Computed values

- AuGaS2 (R-3m), (11-20) surface, 7.2 Å film: r2SCAN+D3(BJ) surface energy σ 0.36 J/m2
- intermetallic V3CoNi2 (101) (P4/mmm), 9.8 Å thick film: PET-OMat-S (machine-learned potential) surface energy σ 2.81 J/m2
- RbFeO6I (11-20) (P312), 10.1 Å thick film: CHGNet 0.3.0+D3(BJ) (machine-learned potential) surface energy σ 0.69 J/m2
- yttrium osmium silicide YOs2Si2 (I4/mmm), (100)-oriented surface, 6.2 Å thick film: HSE06 (remark: doubtful: it includes the strain energy of another functional's geometry) surface energy σ 2.68 J/m2
- lanthanum silver telluride LaAg8Te6 (R-3), (11-20)-oriented surface, 7.6 Å thick film: HSE06 (remark: doubtful: it includes the strain energy of another functional's geometry) surface energy σ 0.31 J/m2
- niobium molybdenum germanide Nb2MoGe6 (C222), (001)-oriented surface, 13.4 Å thick film: OFR2 (remark: doubtful: it includes the strain energy of another functional's geometry) surface energy σ 1.71 J/m2
- intermetallic Ag2Al3 (0001) (R-3m), 10.8 Å thick film: HSE06 (remark: doubtful: it includes the strain energy of another functional's geometry) surface energy σ 1.10 J/m2
- niobium arsenide NbAs2 (C2/m), (100)-oriented surface, 12.2 Å thick film: PBEsol surface energy σ 1.67 J/m2
- magnesium lead selenide MgPb4Se5 (C2/m), (010)-oriented surface, 8.4 Å thick film: HSEsol (remark: doubtful: it includes the strain energy of another functional's geometry) surface energy σ 0.34 J/m2
- Zr4CN3 (11-20) (P-3m1), 8.0 Å thick film: HSE06 (remark: doubtful: it includes the strain energy of another functional's geometry) surface energy σ 2.77 J/m2
- potassium gallium hydride KGaH2 (Cmcm), (001)-oriented surface, 18.0 Å thick film: r2SCAN surface energy σ 0.65 J/m2
- KPdH (Cmcm), (100) surface, 10.9 Å film: PBEsol surface energy σ 0.33 J/m2
- intermetallic ScNiCu (100) (Cmcm), 7.9 Å thick film: r2SCAN+rVV10 surface energy σ 2.00 J/m2
- titanium molybdenum carbide TiMoC2 (R-3m), (10-10)-oriented surface, 4.4 Å thick film: PBEsol surface energy σ 3.77 J/m2
- intermetallic CaPtGa (11-20) (P-6m2), 6.4 Å thick film: PET-MAD-S 1.6 (machine-learned potential) surface energy σ 1.14 J/m2
- lanthanum nickel gallium silicide La2NiGaSi2 (Imm2), (010)-oriented surface, 4.2 Å thick film: r2SCAN (remark: doubtful: it includes the strain energy of another functional's geometry) surface energy σ 1.37 J/m2
- cesium indium bromide CsInBr3 (P-1), (001)-oriented surface, 8.7 Å thick film: r2SCAN surface energy σ 0.09 J/m2
- SrAg2GeS4 (I222), (001) surface, 11.4 Å film: r2SCAN surface energy σ 0.39 J/m2
- intermetallic CaIn2Ga2 (100) (I4/mmm), 6.8 Å thick film: PBEsol surface energy σ 0.62 J/m2
- intermetallic Au2Zn2In (100) (I4/mmm), 9.2 Å thick film: optB88-vdW (remark: doubtful: it includes the strain energy of another functional's geometry) surface energy σ 0.91 J/m2
- intermetallic Sc2Pt2Ga3Al (010) (Cm), 8.4 Å thick film: SevenNet-0 (machine-learned potential) surface energy σ 1.06 J/m2
- BaPtZn (P63/mmc), (11-20) surface, 6.6 Å film: optB88-vdW (remark: doubtful: it includes the strain energy of another functional's geometry) surface energy σ 1.09 J/m2
- Sr4Sb2O (100) (I4mm), 7.4 Å thick film: AM05 (remark: doubtful: it includes the strain energy of another functional's geometry) surface energy σ 0.85 J/m2
- titanium tin antimonide TiSnSb (Fddd), (100)-oriented surface, 8.2 Å thick film: PET-OMAD-S (machine-learned potential) surface energy σ 1.18 J/m2